Computed values

| Compound | Symmetry | System | Theory | Remark | Result |
|---|---|---|---|---|---|
| nickel monosilicide (NiSi) | Pnma, #62 | isostructural with MnP, axes chosen so that b < a < c, one-dimensional strain normal to (001), lateral dimensions held constant | r2SCAN meta-GGA | the structure may change to another form before the highest stress; past the first instability in r2SCAN | volumetric strain at a tensile strain of 20.2% 20.3 %; volumetric strain at a tensile strain of 21% 21.0 %; volumetric strain at a tensile strain of 21.8% 21.8 %; volumetric strain at a tensile strain of 22.5% 22.5 %; volumetric strain at a tensile strain of 24% 24.0 %; volumetric strain at a tensile strain of 27% 27.0 % |
| niobium trialuminide (NbAl3) | I4/mmm, #139 | D0₂₂ lattice under isotropic (hydrostatic) tension | r2SCAN meta-GGA | - | relative volume change at 0.8% mean linear strain 2.4 %; relative volume change at 2% mean linear strain 6.1 %; relative volume change at 4% mean linear strain 12.5 %; relative volume change at 6% mean linear strain 19.1 %; relative volume change at 8% mean linear strain 26.0 %; relative volume change at 10% mean linear strain 33.1 % |
| gallium(III) antimonide (GaSb) | F-43m, #216 | sheared along [1-10] on (110), cell otherwise free to relax | r2SCAN meta-GGA | - | volumetric strain at a shear strain of 1.4% 0.0 %; volumetric strain at a shear strain of 3.5% 0.0 %; volumetric strain at a shear strain of 7% -0.1 %; volumetric strain at a shear strain of 10.5% -0.2 %; volumetric strain at a shear strain of 14% -0.3 %; volumetric strain at a shear strain of 17.5% -0.5 % |
| Cu | Fm-3m | in shear on (110) along [001], other stresses relaxed | r2SCAN meta-GGA | past the first instability in r2SCAN | volumetric strain at a shear strain of 17.5% 2.6 % |
| gold dialuminide (AuAl2) | Fm-3m, #225 | CaF2-type, under pure shear stress on (001) along [110] | r2SCAN meta-GGA | past the first instability in r2SCAN | volumetric strain at a shear strain of 14% -0.1 %; volumetric strain at a shear strain of 17.5% 0.0 %; volumetric strain at a shear strain of 21% 0.0 %; volumetric strain at a shear strain of 22.8% 0.2 %; volumetric strain at a shear strain of 24.5% 0.4 %; volumetric strain at a shear strain of 26.2% 0.6 % |
| Ru | Fm-3m | in biaxial tension in (100), equal strains in the plane, free along its normal | r2SCAN meta-GGA | run without spin, though a magnetic state lies lower at the highest stress | relative volume change at 0.8% biaxial strain 0.8 %; relative volume change at 2% biaxial strain 2.1 %; relative volume change at 4% biaxial strain 4.3 % |
| V2AlC | P63/mmc | MAX-phase structure, in shear on (10-10) along [-12-10], other stresses relaxed | r2SCAN meta-GGA | - | volumetric strain at a shear strain of 1.4% 0.0 %; volumetric strain at a shear strain of 3.5% 0.0 %; volumetric strain at a shear strain of 7% 0.1 %; volumetric strain at a shear strain of 10.5% 0.2 %; volumetric strain at a shear strain of 14% 0.4 %; volumetric strain at a shear strain of 17.5% 0.7 % |
| pentatitanium trisilicide (Ti5Si3) | P63/mcm, #193 | structure type Mn5Si3, shear plane (01-10), shear direction [0001], other σij = 0 | r2SCAN meta-GGA | - | volumetric strain at a shear strain of 21% 2.2 %; volumetric strain at a shear strain of 22.8% 2.5 %; volumetric strain at a shear strain of 24.5% 2.9 %; volumetric strain at a shear strain of 25.4% 3.0 %; volumetric strain at a shear strain of 26.2% 3.2 %; volumetric strain at a shear strain of 28% 3.5 % |
| germanium (Ge) | Fd-3m, #227 | ordered O-for-Ge substitution (1 per 16 Ge sites), charge-neutral Ge15O supercell, space group Imm2, [111] tensile loading, all other stresses zero | r2SCAN meta-GGA | the cell distorts with no load, and only one orientation of that was followed | volumetric strain at a tensile strain of 1% 0.7 %; volumetric strain at a tensile strain of 2.5% 1.8 %; volumetric strain at a tensile strain of 5% 3.6 %; volumetric strain at a tensile strain of 7.5% 5.6 %; volumetric strain at a tensile strain of 10% 7.8 %; volumetric strain at a tensile strain of 12.5% 9.7 % |
| cadmium(II) selenide (CdSe) | F-43m, #216 | sheared along [1-10] on (111), cell otherwise free to relax | r2SCAN meta-GGA | - | volumetric strain at a shear strain of 21% -2.2 %; volumetric strain at a shear strain of 24.5% -3.0 %; volumetric strain at a shear strain of 28% -4.1 %; volumetric strain at a shear strain of 31.5% -5.2 %; volumetric strain at a shear strain of 35% -6.4 %; volumetric strain at a shear strain of 36.8% -7.0 % |
| cadmium(II) telluride (CdTe) | F-43m, #216 | sheared along [1-10] on (110), cell otherwise free to relax | r2SCAN meta-GGA | - | volumetric strain at a shear strain of 1.4% 0.0 %; volumetric strain at a shear strain of 3.5% 0.0 %; volumetric strain at a shear strain of 7% -0.1 %; volumetric strain at a shear strain of 10.5% -0.3 %; volumetric strain at a shear strain of 14% -0.6 %; volumetric strain at a shear strain of 17.5% -1.0 % |
| TaN | P-6m2 | WC-type structure, in shear on (11-20) along [0001], other stresses relaxed | r2SCAN meta-GGA | past the first instability in r2SCAN | volumetric strain at a shear strain of 17.5% 2.7 %; volumetric strain at a shear strain of 21% 3.7 %; volumetric strain at a shear strain of 24.5% 4.9 %; volumetric strain at a shear strain of 28% 6.2 % |
| pentatungsten trisilicide (W5Si3) | I4/mcm, #140 | W5Si3-type, uniaxial tension along [110], other stress components relaxed | r2SCAN meta-GGA | past the first instability in r2SCAN | volumetric strain at a tensile strain of 12.5% 5.5 %; volumetric strain at a tensile strain of 15% 6.6 %; volumetric strain at a tensile strain of 17.5% 7.7 %; volumetric strain at a tensile strain of 20% 9.0 % |
| magnesium aluminium oxide (MgAl2O4) | Fd-3m, #227 | spinel structure, sheared along [-1-12] on (111), with the other stress components free to relax | r2SCAN meta-GGA | past the first instability in r2SCAN | volumetric strain at a shear strain of 24.5% 0.8 %; volumetric strain at a shear strain of 28% 1.1 %; volumetric strain at a shear strain of 31.5% 1.5 %; volumetric strain at a shear strain of 35% 1.7 % |
| indium mononitride (InN) | P63mc, #186 | B4 structure, tensile axis ∥ [2-1-10], uniaxial stress state | r2SCAN meta-GGA | - | volumetric strain at a tensile strain of 1% 0.3 %; volumetric strain at a tensile strain of 2.5% 0.8 %; volumetric strain at a tensile strain of 5% 1.5 %; volumetric strain at a tensile strain of 7.5% 2.1 %; volumetric strain at a tensile strain of 10% 2.4 %; volumetric strain at a tensile strain of 12.5% 2.5 % |